With GGA-PBE, we obtain for a sheet of In6TeS5 (+1.5% uniaxial strain along a shortest lattice vector, other dimensions held) a calculated energy band gap of 1.79 eV.
With PBE0@PBE, we obtain for AuTeI (space group P21/c, monoclinic) (under biaxial strain of -1.5% in the (010) plane) a calculated energy band gap of 1.77 eV. When unstrained AuTeI (P21/c) is measured, the optical gap is 0.9 eV (approximate value, spectral reflectance).